- In-Ga-Zn oxide (amorphous, 2:1:2 metal atomic ratio), O atom (of a hydroxyl; neighbours Zn at 2.03 Å (which has 4 O), In at 2.08 Å (5 O); H at 0.973 Å; 0.97 Å from the defect) at an O vacancy holding two H (charge +2; as one H on metal and a hydroxyl; the missing O was bonded to 2 In and 1 Zn; nearest metals In at 1.8 Å, Zn at 2.5 Å, Zn at 2.7 Å, In at 2.8 Å and Zn at 3.2 Å): DFT-r2SCAN (remark: not checked against measurements; a learned potential made the glass; the structure isn't a minimum in HSE06; includes a lasting rearrangement of the glass; without the cell's charged background, about 0.2 eV higher per unit of positive charge; with the core hole its sign may differ) initial-state O 1s binding-energy shift (relative to its element's mean in the defect-free film) 0.73 eV, initial-state O 1s binding-energy shift (relative to the same atom without the defect) 1.23 eV
- an As dangling bond (backed by one Al, one Ga and one In) near the interface of Al2O3 on As-terminated In0.5Ga0.5As(001), 1.0 Å into the In0.5Ga0.5As from interface 2, the lower As-terminated (001) face of In0.5Ga0.5As against Al2O3, total charge -1, reaction: As-H + H in a bond of the channel → bare As + H2: DFT-r2SCAN (remark: one path at one site in one model; the bonds that change differ from those named; an end point may not be fully relaxed; not checked against measurements) forward barrier 0.90 eV